Computed values

According to r2SCAN+rVV10, C2H12F6N2Si (#15) has a mean Bader charge (N) of -1.14 e, a mean Bader charge (H) of 0.29 e, a mean Bader charge (Si) of 3.41 e, a mean Bader charge (C) of 0.30 e and a mean Bader charge (F) of -0.87 e.

According to r2SCAN, Nb2V4Ga3C3 (C2/c) has a mean Bader charge (Nb) of 1.34 e, a mean Bader charge (V) of 1.20 e, a mean Bader charge (Ga) of -0.68 e and a mean Bader charge (C) of -1.82 e.

At the r2SCAN level, Li8GeO6 (#185) shows a mean Bader charge (Li) of 0.88 e, a mean Bader charge (Ge) of 2.38 e and a mean Bader charge (O) of -1.57 e.

According to r2SCAN+rVV10, Tl2AgMgBr5 (#36) has a mean Bader charge (Tl) of 0.69 e, a mean Bader charge (Ag) of 0.47 e, a mean Bader charge (Mg) of 1.72 e and a mean Bader charge (Br) of -0.71 e.

At the r2SCAN level, orthorhombic Bi2WO6 (#29) shows a mean Bader charge (Bi) of 2.00 e, a mean Bader charge (W) of 3.10 e and a mean Bader charge (O) of -1.18 e.

At the r2SCAN level, CeCo2Al8 (Pbam) shows a mean Bader charge (Ce) of 1.15 e, a mean Bader charge (Co) of -4.44 e and a mean Bader charge (Al) of 0.97 e.

According to r2SCAN, Y3Co4 (#71) has a mean Bader charge (Y) of 1.55 e and a mean Bader charge (Co) of -1.16 e.

According to r2SCAN, Ca2MnPt3Ge4 (#115) has a mean Bader charge (Ca) of 1.45 e, a mean Bader charge (Mn) of 0.64 e, a mean Bader charge (Pt) of -1.26 e and a mean Bader charge (Ge) of 0.06 e.